Simulation summary

According to LDA, trigonal TaMoS2Se2 (space group P3m1) (ε_biaxial = -1.5%, strain plane (0001)) (remark: doubtful: the average over energy may be far from the value at the Fermi level itself, and can even change the other way) has a D(E) averaged from about 0.4 eV below to about 0.4 eV above E_F of 0.360 states/eV per atom.
According to PBEsol, the (11-20) face of hexagonal ordered FeSe0.5Te0.5 (space group P-6m2) (d_slab = 7.8 Å) has a D(E) averaged from about 0.2 eV below to about 0.2 eV above E_F of 1.135 states/eV per atom, a spin polarization near E_F of -31.70 % and a largest single-site spin moment (m_max) of 1.577 Bohr magnetons.
According to MACE-MPA-0 (machine-learned potential), the (110) face of tetragonal CoPdGeSi (space group P4mm) (d_slab = 9.3 Å) has a surface energy of 0.71 J m⁻².
According to LDA, trigonal CoNi2Si6 (space group P-3m1) (remark: doubtful: it includes the strain energy of another functional's geometry) has a formation energy from the elements of -0.44 eV atom⁻¹.